Computed values

Formula  Space group  Case  Functional  Remark  Result
α-cristobalite SiO2(101) surface with 4.9 single silanols/nm²  -  etch step (*O)2(*S)SiF + HF(g) + H2O(g) → (*O)2SiF2 + *SH + H2O(g) (HF breaking the Si-S back bond, with H2O as the proton's relay; S in place of one of the site's O neighbours), simulation box with 1.63 nm² in-plane area  HSE06-D3(BJ)//r2SCAN+rVV10  r2SCAN+rVV10 missed its lab check on barriers  E_act (adsorbed reactants → TS) 1.10 eV; ΔETS vs. isolated reactants -0.15 eV; backward activation energy Ea,b (adsorbed products as reference) 0.24 eV; overall energy barrier (largest increase from any state to a subsequent one, including desorption) 1.29 eV
CH2CH* → C2H2* + H* on Ni(111)  -  -  rev-vdW-DF2  this method missed its lab check  activation energy from the adsorbed reactant 0.25 eV
isolated neutral Sc–Sc atom pair  -  lowest-energy electronic state found  scalar-relativistic r2SCAN  -  energy spacing of the two most stable electronic configurations identified at an interatomic distance of 1.1 Å 0.69 eV; energy spacing of the two most stable electronic configurations identified at an interatomic distance of 1.2 Å 0.39 eV; energy spacing of the two most stable electronic configurations identified at an interatomic distance of 1.3 Å 0.24 eV; energy spacing of the two most stable electronic configurations identified at an interatomic distance of 1.4 Å 0.15 eV; energy spacing of the two most stable electronic configurations identified at an interatomic distance of 1.5 Å 0.08 eV; energy spacing of the two most stable electronic configurations identified at an interatomic distance of 1.6 Å 0.10 eV
the transition state of the gas-phase reaction Hf(MeCp)2(CH3)2 + Si(NH2)4 → Hf(MeCp)2(CH3)(NH2) + Si(CH3)(NH2)3  -  singlet path; second reactant: a molecular model of an amino group; surface modeled: silicon nitride  ωB97X-D3(BJ)  another of the model's groups binds in the highest saddle, which may lie too low  imag. freq. (abs. value) 194 cm^-1; hafnium–silicon interatomic distance for the additional bond joining the reactants 3.05 Å; Mayer bond index of the additional Hf–Si bond joining the two reactants 0.15; hafnium–nitrogen interatomic distance for the additional bond joining the reactants 2.68 Å; Mayer bond index of the additional Hf–N bond joining the two reactants 0.30; Hirshfeld partial charge summed over the first reactant's atoms -0.15 e
zinc blende Al0.75Sc0.25N with compensating vacancies on 4.17% of the cation sites and compensating vacancies on 4.17% of the N sites  -  stress-free, one quasi-random Al34Sc12N46 cell  LDA  not checked against measurements  ΔE vs. wurtzite (B4) 110.8 meV per formula unit
gaseous Bi(OH)⁺  -  doublet, cation of: hydroxobismuth  ωB97X-D3(BJ)  -  q_Hirshfeld(Bi) 1.05 e; Hirshfeld charge on the OH ligand -0.05 e; Hirshfeld spin on Bi 0.94; Hirshfeld ρs(OH ligand) 0.06
amorphous In-Ga-Zn oxide (In:Ga:Zn = 2:3:1)  -  O atom (bonded to 1 Ga and 2 Zn; to 2 Ga and 1 Zn without the defect; 2.83 Å from the defect) at interstitial H (charge -1; as H on metal; nearest metals Ga at 1.5 Å, Ga at 1.9 Å, Ga at 3.1 Å, Ga at 3.6 Å and In at 3.8 Å)  HSE06 on r2SCAN geometries  such values missed their lab check; a learned potential made the glass; usually not the lowest form at this charge; includes a lasting rearrangement of the glass; the sign means little, as η is near 1  ¹⁷O QCC (C_Q) -4.34 MHz
bare Ru(0001) versus methylated amorphous SiO2 (a model of SiOCH), with 2.8 Si-CH3 and 1.4 OH per nm²  -  initial uptake of tricarbonyl(trimethylenemethane)ruthenium after the inhibitor iodoethane (100 Pa; a layer with a one-molecule gap in each cell wherever it stays), precursor at 10 Pa  transition-state theory on rev-vdW-DF2//r2SCAN+rVV10 (no better than guessing on published processes)  this method missed its lab check on sticking probabilities; first steps on ideal surfaces, not a film's selectivity; one patch of a glass that a learned potential made; the slab may have a lower form; this approach missed its lab check on selectivity; uptake on Ru(0001) may be too high; uptake on SiOCH may be too low  log10 of the uptake selectivity for Ru(0001) over SiOCH (ratio of rates) at 150 °C 11.3
HfSi2  Cmcm, orthorhombic  (010) slab, C49 structure, axes c < a < b, 21.9 Å slab, with a stepped cut in a cell of 3.64 × 7.31 Å, on one of the slab's two faces, for the Hf atom 2.04 Å below the outermost atom  r2SCAN  -  Bader charge 1.45 e; nearest Hf–Si separation 2.685 Å
reaction of adsorbed TaI5 with adsorbed Al to form adsorbed TaI4 and adsorbed AlI on the Al-terminated (110) facet of Al3Ta  -  -  harmonic transition-state theory on RPBE//rev-vdW-DF2  the surface itself rearranges; close to its periodic image, so may depend on the cell's size  log10 kb (s⁻¹ per site, unit coverages) at 300 °C 2.6
AlF on Ru(0001)  -  -  detailed balance with unit sticking on rev-vdW-DF2  this method missed its lab check on binding energies  desorption rate constant at 200 °C, log10(k/s⁻¹) -14.6; desorption rate constant at 300 °C, log10(k/s⁻¹) -9.4; desorption rate constant at 400 °C, log10(k/s⁻¹) -5.8
gas-phase dissociative electron attachment e⁻ + Ni(CO)2(CNMe) → Ni(CO)2⁻ + CNMe  -  CNMe: methyl isocyanide  r2SCAN-D4//ωB97X-D3(BJ)  not checked against measurements; the double hybrid and the other functionals disagree  thermochemical reaction threshold ΔE(0 K) 1.07 eV
[Ge(C6H4O2)(OH)4]2- (solvent: water)  -  octahedral, singlet, ligand bound by 2 phenolic O; ligand, in any protonation state: catecholate  ωB97M-V/SMD//B3LYP-D4 with no outer waters  -  Ge IAO atomic charge 1.64 e; intrinsic atomic orbital charge on the catecholate ligand -1.30 e; mean partial charge per coordinated hydroxide in the intrinsic atomic orbital basis -0.58 e; IAO charge on the most positive H 0.378 e
Mo  Im-3m, cubic  stretched along [111] with all other stress components relaxed to a constant 2 GPa hydrostatic tension, stress and strain in excess of their hydrostatic values  PBEsol  -  tensile stress (true) at 1% extension 2.69 GPa; tensile stress (true) at 2.5% extension 6.35 GPa; tensile stress (true) at 5% extension 11.5 GPa; tensile stress (true) at 7.5% extension 15.9 GPa; tensile stress (true) at 10% extension 19.7 GPa; tensile stress (true) at 12.5% extension 22.5 GPa
rock salt AlN with Zn on 25% of the cation sites and Ti on 25% of the cation sites  -  stress-free, one quasi-random Al24Zn12Ti12N48 cell  r2SCAN+rVV10  this method missed its lab check  ΔE vs. wurtzite (B4) 211.5 meV per formula unit
PdSi  Pnma  0.2 at.% excess Si  r2SCAN + transition-state theory with r2SCAN vibrations  this method missed its lab check on diffusion in compounds; a lower path may exist  Arrhenius activation energy of the c-axis mass-transport diffusion coefficient of Si (not the tracer coefficient) at 300 °C 2.57 eV; log₁₀ of the c-axis Si diffusivity for net mass transport (not the tracer diffusivity) in cm²/s at 100 °C -33.2; log₁₀ of the c-axis Si diffusivity for net mass transport (not the tracer diffusivity) in cm²/s at 300 °C -22.1; log₁₀ of the c-axis Si diffusivity for net mass transport (not the tracer diffusivity) in cm²/s at 400 °C -18.8; frequency factor D0 for net transport of silicon along c, as distinct from tracer diffusion 3 cm²/s; activation volume ΔV* of the net-transport diffusion coefficient of Si along c (not the tracer coefficient) 0.83 atomic volumes